First-principles data

Within r²SCAN + spin-orbit coupling, Zr4CuP (P4/mcc) (r2SCAN structure) is found to have a Fermi velocity averaged over the Fermi surface of 3.29 ×10⁵ m/s. Within DFT-HSE06, monoclinic IrTe₂ (#12) (r2SCAN-relaxed structure, b < c < a) is found to have a Fermi velocity averaged over the Fermi surface of 5.71 ×10⁵ m/s. Within DFT-PBEsol, tetragonal LaOsSi₃ (#107) (r2SCAN-relaxed structure) is found to have a Fermi velocity averaged over the Fermi surface of 5.79 ×10⁵ m/s. Within LAK, CaPtGe (Pnma) (r2SCAN structure, axes b < a < c) is found to have a Fermi velocity averaged over the Fermi surface of 6.08 ×10⁵ m/s. trigonal K₂Hg₇ (#164) (r2SCAN-relaxed structure) was studied in DFT-PBEsol, where its Fermi velocity averaged over the Fermi surface equals 7.74 ×10⁵ m/s. orthorhombic LuPdGa (#62) (r²SCAN meta-GGA geometry, axes labelled c, a, b from longest to shortest) was studied in DFT-r2SCAN, where its Fermi velocity averaged over the Fermi surface equals 5.54 ×10⁵ m/s. Within DFT-PBEsol, tetragonal PdTeI (#131) (r2SCAN-relaxed structure) (remark: without dispersion, so weakly bound layers or chains may lie too far apart) is found to have a Fermi velocity averaged over the Fermi surface of 7.99 ×10⁵ m/s. Within r²SCAN + spin-orbit coupling, hexagonal Mg₃Hg (#194) (r2SCAN-relaxed structure) is found to have a Fermi velocity averaged over the Fermi surface of 8.44 ×10⁵ m/s. Within r²SCAN + spin-orbit coupling, orthorhombic BaPdAs₂ (#63) (r2SCAN-optimized geometry with lattice parameters c < a < b) is found to have a Fermi velocity averaged over the Fermi surface of 6.78 ×10⁵ m/s. Within DFT-PBEsol, orthorhombic NbNiP₂ (#62) (r²SCAN meta-GGA geometry, axes labelled c, a, b from longest to shortest) is found to have a Fermi velocity averaged over the Fermi surface of 3.74 ×10⁵ m/s. hexagonal YRh₃ (#194) (r2SCAN-relaxed structure) was studied in DFT-HSE06, where its Fermi velocity averaged over the Fermi surface equals 5.28 ×10⁵ m/s. hexagonal LaRhSn (#189) (r2SCAN-relaxed structure) was studied in r²SCAN + spin-orbit coupling, where its Fermi velocity averaged over the Fermi surface equals 3.06 ×10⁵ m/s. orthorhombic TaRh₂ (#62) (r²SCAN meta-GGA geometry, axes labelled c, a, b from longest to shortest) was studied in r²SCAN + spin-orbit coupling, where its Fermi velocity averaged over the Fermi surface equals 3.31 ×10⁵ m/s. hexagonal LuNi₄B (#191) (r2SCAN-relaxed structure) was studied in DFT-r2SCAN, where its Fermi velocity averaged over the Fermi surface equals 4.38 ×10⁵ m/s. Within DFT-PBEsol, fcc Pb (r2SCAN-relaxed structure) is found to have a Fermi velocity averaged over the Fermi surface of 14.2 ×10⁵ m/s. Within LAK, orthorhombic Sc₄NCl₆ (#55) (r2SCAN-optimized geometry with lattice parameters c < a < b) is found to have a Fermi velocity averaged over the Fermi surface of 2.97 ×10⁵ m/s. antiperovskite Ca₃AuN (r2SCAN-relaxed structure) was studied in DFT-HSE06, where its Fermi velocity averaged over the Fermi surface equals 5.98 ×10⁵ m/s. LaPd2Al2 (P4/nmm) (r2SCAN structure) was studied in r²SCAN + spin-orbit coupling, where its Fermi velocity averaged over the Fermi surface equals 4.66 ×10⁵ m/s. Within DFT-HSE06, tetragonal Ba₃Ir₄Ge₁₆ (#139) (r2SCAN-relaxed structure) is found to have a Fermi velocity averaged over the Fermi surface of 4.41 ×10⁵ m/s. BaBi3 (Pm-3m) (r2SCAN structure) was studied in r²SCAN + spin-orbit coupling (remark: without dispersion, so weakly bound layers or chains may lie too far apart; the lattice has imaginary phonons at 295 K in one or more functionals), where its Fermi velocity averaged over the Fermi surface equals 7.75 ×10⁵ m/s. cubic Rb₂SbBr₆ (#225) (r2SCAN-relaxed structure) was studied in r²SCAN + spin-orbit coupling (remark: without dispersion, so weakly bound layers or chains may lie too far apart), where its Fermi velocity averaged over the Fermi surface equals 2.64 ×10⁵ m/s. tetragonal Zr₅Ni₄Al (#83) (r2SCAN-relaxed structure) was studied in DFT-HSE06, where its Fermi velocity averaged over the Fermi surface equals 3.47 ×10⁵ m/s. Within DFT-PBEsol, orthorhombic Ca₂Pd₂Ag (#71) (r2SCAN-relaxed structure, a < b < c) is found to have a Fermi velocity averaged over the Fermi surface of 7.66 ×10⁵ m/s. monoclinic Nb₂PdS₆ (#12) (r2SCAN-relaxed structure, b < c < a) was studied in DFT-r2SCAN (remark: without dispersion, so weakly bound layers or chains may lie too far apart; it has a gap, or nearly one, in some functional, so may be no metal), where its Fermi velocity averaged over the Fermi surface equals 3.77 ×10⁵ m/s.